Calculations on interstitial F adjacent to Ga replacing Si in 4H-silicon carbide (P6₃mc) (4H polytype, charge 0, Cs symmetry) with DFT (r2SCAN) yield a d(F–C) at the defect of 1.468 angstrom and a total magnetic moment (spin contribution) of 0 Bohr magnetons. Calculations on an F atom (bonded to C; one of 6 alike) of intact adsorbed hexafluoroacetylacetone (enol) on amorphous Si₂N₂O with surface densities of 1.7 NH₂, 3.4 OH and 3.4 NH per nm² (coverage 0.85 per nm²) with r2SCAN+rVV10 (remark: one small patch, and a learned potential made the glass; the surface is metastable, as it has a lower form; at best metastable, as a reacted form is lower) yield a r(F-C) of 1.34 angstrom and a Δz above the uppermost heavy atom of the adsorbate-free surface of 2.6 angstrom. With r2SCAN+rVV10, we obtain for an F atom (bonded to C; one of 2 alike) of intact adsorbed CF2 on pristine aluminum (111) substrate (coverage 0.91 per nm²) (remark: at best metastable, as a reacted form is lower) a r(F-C) of 1.38 angstrom and a Δz above the uppermost heavy atom of the adsorbate-free surface of 2.7 angstrom. With r2SCAN+rVV10, we obtain for an F atom (bonded to C; one of 6 alike) of intact adsorbed hexafluoroacetylacetone (enol) on pristine tantalum (110) substrate (coverage 0.81 per nm²) a r(F-C) of 1.34 angstrom and a Δz above the uppermost heavy atom of the adsorbate-free surface of 3.5 angstrom.